First-principles data

According to DD-PBE0 on HSE06 geometries, O on C's site next to Sc on Si's site in 4H-SiC [P63mc] (4H polytype, charge 0, spin 1/2, on the hexagonal site of C and the quasi-cubic site of Si, about C1 symmetry, nucleus: Si with 4 C at 1.87 to 1.89 Å, 2.93 Å from the atom with the most spin) (remark: the isotropic part lacks core polarization) has an isotropic ²⁹Si hyperfine coupling a of -33.3 MHz and an axial ²⁹Si hyperfine coupling b (A∥ = a + 2b) of -2.85 MHz.